{"compound": "uncovered W(110) vs. NH2/NH-terminated amorphous Si3N4 (4.3 and 4.3 per nm² respectively)", "system": "initial uptake of MoCl5 after the inhibitor (dimethylamino)dimethyl(octyl)silane (100 Pa; a layer with a one-molecule gap in each cell wherever it stays), precursor at 10 Pa", "method": "transition-state theory on optB88-vdW//r2SCAN+rVV10 (no better than guessing on published processes)", "remark": "r2SCAN+rVV10 missed its lab check on sticking probabilities; first steps on ideal surfaces, not a film's selectivity; one patch of a glass that a learned potential made; the slab has a lower form; this approach missed its lab check on selectivity; uptake on Si3N4 may be too high; uptake on W(110) may be too high", "log10(R_W(110)/R_Si3N4) for uptake at 250 °C": 0.0}